Computed values

We ran LAK on r2SCAN geometries on the 24 Zn atoms in non-crystalline InGaZnO4 (pristine, quenched model 7) (remark: such values missed their lab check; a learned potential made the glass) and found that its mean absolute ⁶⁷Zn quadrupolar coupling constant C_Q over all sites is 21.5 MHz, its average absolute ⁶⁷Zn NQCC (C_Q) across the 17 sites bonded to 4 O atoms is 22.0 MHz and its average absolute ⁶⁷Zn NQCC (C_Q) across the 5 sites bonded to 5 O atoms is 20.2 MHz.